Computed values

compound & symmetry & theory & result \\
\hline
rhombohedral Ca$_2$Mn$_2$Zn$_{15}$ & #166 & r2SCAN & Mn 3d PDOS per atom integrated over occupied states 5.7; centre of gravity of the occupied Mn 3d states with respect to the Fermi energy -3.44 eV; Zn 3d PDOS per atom integrated over occupied states 10; centre of gravity of the occupied Zn 3d states with respect to the Fermi energy -7.72 eV \\
rhombohedral Sr$_4$Au$_2$Zn & #166 & r2SCAN & Sr 4d contribution to N(E$_F$) in states per eV per Sr atom 1.01; Au 5d contribution to N(E$_F$) in states per eV per Au atom 0.051; Zn 3d contribution to N(E$_F$) in states per eV per Zn atom 0.007 \\
triclinic Co$_3$OF$_5$ & #2 & r2SCAN+U & bulk modulus B 125 GPa \\
ilmenite-type NaMgCl$_3$ & - & r2SCAN & bulk-to-shear modulus ratio 2.10; longitudinal wave speed c$_L$ 4.79 km s⁻¹; speed of sound (transverse waves) 2.59 km s⁻¹; average sound velocity 2.89 km s⁻¹; Debye temperature 303 K; κ$_{ph}$,min 0.69 W/m-K \\